First-principles data

r²SCAN run on GaP, nearest-neighbor Si_{Ga}–Si_{Ga} pair, q = 0 finished: Bader partial charge q on one phosphorus atom lying 1.8 Å from the defect center = -1.22 e, P Bader charge averaged over 2 atoms located 2.6 Å from the center of the defect = -1.02 e, Ga Bader charge averaged over 2 atoms located 3.3 Å from the center of the defect = 0.80 e, P Bader charge averaged over 2 atoms located 3.3 Å from the center of the defect = -1.02 e, Bader partial charge q on one phosphorus atom lying 3.6 Å from the defect center = -0.77 e, Bader partial charge q on one phosphorus atom lying 3.9 Å from the defect center = -0.80 e
r²SCAN run on interstitial P in amorphous WSi2, initially placed in the largest voids and relaxed, averaged over sites (remark: a learned potential made the glass) finished: Bader effective charge of P at the easiest hop's saddle, positive for electron loss = -1.15 e, Bader volume of P at the saddle point of the lowest-barrier hop = 17.4 Å³, local magnetic moment of P at the transition state of the lowest-barrier jump = 0 Bohr magnetons, P nearest-neighbor distance in the transition state of the easiest hop = 2.27 angstrom